First-principles data

| formula | symmetry | case | functional | remark | result |
|---|---|---|---|---|---|
| hydroxylated wurtzite ZnO(0001) surface with 5.6 OH per nm² in bridge sites | - | O atom (bonded to H and O, and to Zn of the surface; donating an H bond to O; one of 2 alike) of intact adsorbed H2O2, θ = 0.92 nm⁻² | r2SCAN ΔSCF on r2SCAN+rVV10 geometries | the slab has an unscreened polarization field; the slab's own field lowers the top's lines by roughly 0.2 eV against the substrate's; at best metastable, as a reacted form is lower; a bond of the surface opens | O 1s core-level shift excluding final-state screening, relative to the same line of the substrate 1.60 eV |
| amorphous In-Ga-Zn oxide (In:Ga:Zn = 1:4:1) | - | Ga atom (with a share of the trapped electrons; neighbours O at 1.87, 1.89 and 1.90 Å; nearest metal Ga at 2.59 Å; 1.54 Å from the defect) at an O vacancy (charge 0; the missing O was bonded to 2 Ga and 1 Zn; nearest metals Ga at 1.5 Å, Ga at 1.6 Å, Zn at 2.2 Å, Zn at 3.6 Å and Zn at 3.6 Å) | HSE06 on r2SCAN geometries | such values missed their lab check; a learned potential made the glass | quadrupole interaction constant C_Q of the ⁷¹Ga nucleus 19.9 MHz; quadrupolar asymmetry 0.64 |
| (001)-oriented monoclinic ZrO₂ after surface hydroxylation (7.5 × 10¹⁴ OH/cm² in bridging sites) | - | surface O atom (bonded to 2 Zr, and to Hf of the adsorbate; level with the adsorbate-free surface's top heavy atom; one of 2 alike) beside reacted Hf(NMe2)4 (turned into C8H26HfN4 (with H2 from the slab, on O)), θ = 0.93 nm⁻² | PBEsol ΔSCF on r2SCAN+rVV10 geometries | its lab check passed, but had no case like this; other products may be lower | O 1s BE (vs. E_vac of the adsorbate-free surface, one-point calibration to experiment) 534.68 eV; O 1s BE shift from the substrate signal -0.45 eV |
| gas-phase ligand exchange NbCp(CO)4 + Al(CH3)3 → Nb(CH3)(CO)4 + Al(CH3)2Cp | - | - | PW6B95-D3(BJ)//ωB97X-D3(BJ) | not checked against measurements | enthalpy of reaction at 298 K 241.6 kJ/mol |
| H abstraction from adsorbed BH₂OC(CH₃)(CHC(CH₃)(O)), giving BHOC(CH₃)(CHC(CH₃)(O))* + H*, on Ir(100) | - | - | rev-vdW-DF2 | this method missed its lab check; no saddle was found on the path | energy of the highest point on the proposed path relative to the gas-phase reactant -2.33 eV |
| α-cristobalite SiO₂(101) surface with 4.9 single silanol groups per nm² | - | band of the Si-Cl stretch of Cl bonded to Si (one mode per cell) at the reacting site after the step O-SiMe3* + SiH2Cl2 → O-SiH2Cl* + SiMe3Cl (earlier: SiMe3(NMe2) binds at O-H and loses NMe2 as HNMe2), cell area 1.6 nm² | PBEsol | the product may have lower forms | bond length averaged over the stretching bonds 2.068 angstrom |
| anatase (TiO₂) | - | Cr_Ti center, charge 0, spin 1, about C2v symmetry, nucleus: Cr with 6 O at 1.77 to 2.06 Å, part of the defect and with the most spin | r2SCAN on HSE06 geometries | - | ∫(ρ↑ − ρ↓) dV over the atom's Voronoi cell 1.943 electrons |
| orthorhombic Ir1 Si1 | Pnma | Brᵢ center, a further low-energy defect structure, host Si dislodged to an off-lattice position by Br taking its site, 6 Ir and 2 Si around the Br atom, which lies 0.14 Å from the closest ideal Si site | r²SCAN | - | q_Bader(Br) -0.16 e; Bader atomic volume of bromine 17.3 Å³ |
| reaction of [TaO(OH)₃(H₂O)₂] with C₆H₁₅NO₃ in water to give [Ta(C₆H₁₂NO₃)(OH)₂] and 4 H₂O | - | ligand, in any protonation state: triethanolamine | r2SCAN-D4/SMD//B3LYP-D4 with no outer waters | not checked against measurements, and ωB97M-V/SMD's mean absolute error on binding constants is 9.3 log units | log_10 K (25 °C) 14.4 |
| HfO2 | Pca21 | W on Hf's site, net spin 2 μB at charge 0 and 3 μB at charge -1 | DD-r2SCAN | such values missed their lab check | luminescence band width at 0 K for capture of a hole by the defect with charge -1 0.49 eV |
| single Bi adatom on diamond(111) passivated by one H per top-layer C atom | - | - | HSE06//r2SCAN+rVV10 | the same calculation in r2SCAN+rVV10 missed its lab check on barriers; a barrier under about 0.01 eV isn't resolved | surface migration energy by the hopping mechanism, easiest direction 0.000 eV |
| O vacancy whose neighbors include 2 N in place of 2 O, near the interface of a-Al₂O₃ on a-SiO₂ | - | 0.6 Å into the a-Al₂O₃ from interface 1 | HSE06 | one site in one model | net spin magnetic moment in charge state -1 1 Bohr magnetons; highest Hirshfeld atomic spin density, on Si, q = -1 0.60 Bohr magnetons |
| a-InGaZnO₄ at a low density of 5.24 g/cm³ | - | O atom (bonded to 3 In and 1 Zn; 3.53 Å from the defect) at interstitial H (charge +1; as a hydroxyl; nearest metals Zn at 2.4 Å, Zn at 2.4 Å, Zn at 2.7 Å, In at 2.8 Å and Ga at 2.9 Å) | LAK on r2SCAN geometries | such values missed their lab check; a learned potential made the glass; includes a lasting rearrangement of the glass | C_Q(¹⁷O) -2.88 MHz |
| a-In₂O₃ | - | one H2 molecule, at one cell's bottleneck, in a ring of 4 In and 4 O atoms, centred 1.42 Å from the nearest atom of the undisturbed glass, closest contact H to O 1.79 Å, at the transition state | r2SCAN+rVV10 | a learned potential made the glass; for the intact gas, which may also react with the glass | net AIM charge on the molecule -0.04 e; molecular bond distance d_mol 0.759 angstrom; maximum atomic displacement of the glass 0.68 angstrom; strain energy E_strain of the host glass 0.71 eV |
| orthorhombic Ni1 Si1 | Pnma | free-standing 3 nm thick (010) film, 18 atomic layers thick, top surface covered by an ordered nitrogen overlayer at 3.5 atoms nm⁻², T = 300 K, current ∥ [100] | r²SCAN | not checked against measurements | ballistic conductance per unit width 20.3 G₀/nm; ballistic electrical conductance divided by cross-section area 0.524 ×10¹⁵ S/m²; bulk-normalized ballistic conductance per area 0.809; σ/σ_bulk (same constant τ) 0.646; ballistic conductance relative to the clean film along the same crystal direction 0.907 |
| hexagonal Os | P6₃/mmc | free-standing 0.65 nm thick (0001) film, 3 atomic layers thick, top surface covered by an ordered nitrogen overlayer at 7.7 atoms nm⁻², T = 300 K, current ∥ [11̄00] | PBEsol + non-self-consistent spin-orbit coupling on rescaled r2SCAN geometries | not checked against measurements | ballistic conductance per unit width at E − EF = -0.2 eV 8.97 G₀/nm; ballistic conductance per unit width at E − EF = -0.1 eV 9.63 G₀/nm; ballistic conductance per unit width at E − EF = +0.1 eV 9.98 G₀/nm; ballistic conductance per unit width at E − EF = +0.2 eV 9.56 G₀/nm |
| MFM capacitor at 0 V (ferroelectric: Pca21 ZrO₂ (001), both electrodes: Si-terminated WSi₂ (001)) | - | 8 cation planes thick, tetragonal WSi2 strained to fit the film, abrupt single-domain model, polarization counted from cubic fluorite, polarized from bottom to top, with one O moved from the film's outermost layer into the electrode at the bottom interface, one per 53 Å², neutral cell, planes counted from the interface that the polarization points away from | r2SCAN+rVV10 | not checked against measurements | local cation–anion polar displacement normal to the interface at cation plane 2 0.33 angstrom; local cation–anion polar displacement normal to the interface at cation plane 3 0.34 angstrom; local cation–anion polar displacement normal to the interface at cation plane 4 0.34 angstrom; local cation–anion polar displacement normal to the interface at cation plane 5 0.35 angstrom; local cation–anion polar displacement normal to the interface at cation plane 6 0.36 angstrom; local cation–anion polar displacement normal to the interface at cation plane 7 0.37 angstrom |
| orthorhombic Hf0.5Zr0.5O2(100) on amorphous SiO2 | - | Zr atom (bonded to 1 H at 2.04 Å and 6 O at 2.05 to 2.28 Å; bonded to the added H; 1.4 Å into the orthorhombic Hf0.5Zr0.5O2 from the interface) at an O vacancy with added 2 H (charge 0; 0.3 Å into the amorphous SiO2 from the interface) in a stack | PBEsol ΔSCF on HSE06 geometries | atoms' shifts narrowly missed their lab check; one small model of the interface; the alloy is an ordered stand-in; atoms move off their sites | Zr 3d binding-energy shift relative to the defect-free orthorhombic Hf₀.₅Zr₀.₅O₂ mean line 0.13 eV; ground-state part of the Zr 3d core-level binding-energy shift vs. the average line in pristine orthorhombic Hf₀.₅Zr₀.₅O₂ 0.13 eV; final-state binding-energy shift ΔE_final of Zr 3d w.r.t. the interior average of defect-free o-phase Hf₀.₅Zr₀.₅O₂ 0.00 eV |
| β-Ga2O3 | C2/m | Al on Ga's site next to Zn on Ga's site, charge +1, spin 1, on the Ga site with 4 O at a mean 1.84 Å and the Ga site with 6 O at a mean 2.00 Å, about C1 symmetry, nucleus: Ga with 4 O at 1.81 to 1.91 Å, 4.82 Å from the atom with the most spin | HSE06 | the isotropic part lacks core polarization | ⁶⁹Ga principal hyperfine coupling constant (smallest in magnitude) -30.4 MHz; intermediate-magnitude principal value of the ⁶⁹Ga hyperfine tensor -31.3 MHz; largest-magnitude principal value of the ⁶⁹Ga hyperfine tensor -32.0 MHz |
| aqueous half-reaction [WO₂F₂(OH)₂]²⁻ + H⁺ + e⁻ ⇌ [WOF₂(OH)₃]²⁻ | - | - | ωB97M-V/SMD//B3LYP-D4 with 12 explicit outer waters | the method's mean absolute error on like measurements is 0.19 V; a structure keeps a stray imaginary mode | standard reduction potential on the SHE scale -0.34 V |
| Ga1 N1 | - | Al_Ga-Mn_Ga associate, charge -1, spin 5/2, about C1 symmetry, nucleus: Al with 4 N at 1.85 to 1.91 Å, part of the defect, 3.18 Å from the atom with the most spin | r2SCAN on HSE06 geometries | the isotropic part lacks core polarization | isotropic ²⁷Al HFCC 2.83 MHz; ²⁷Al dipolar hyperfine coupling b (A∥ = a_iso + 2b) 0.55 MHz |
| orthorhombic Si2 Zr1 | Cmcm | free-standing 0.55 nm thick (001) film, 3-layer slab at 300 K, current in the [11̄0] direction | PBEsol + non-self-consistent spin-orbit coupling on rescaled r2SCAN geometries | not checked against measurements | ballistic conductance per unit width 3.57 G₀/nm; ballistic electrical conductance divided by cross-section area 0.507 ×10¹⁵ S/m²; bulk-normalized ballistic conductance per area 2.10; σ/σ_bulk (same constant τ) 2.44 |
| 4H-SiC | P6₃mc | C_Si-Mg_Si associate, 4H polytype, charge +1, Cs symmetry, local vibrational mode: the 3rd highest of 4, mostly of atoms other than the defect's C, in a phonon gap | PBEsol at r2SCAN's lattice | its lab check passed, but had no case like this; the ground state's spin is unsure | wave number within the harmonic approximation 671 1/cm |
| hexagonal La₂O₃ | - | N_O-v_La associate, charge +4, at a 4-fold site of O, C1 symmetry, local vibrational mode: the 4th highest of 6 | r²SCAN | its lab check passed, but had no case like this | change in harmonic vibrational frequency on ¹⁵N labelling of the ¹⁴N atom of the defect -20.7 1/cm |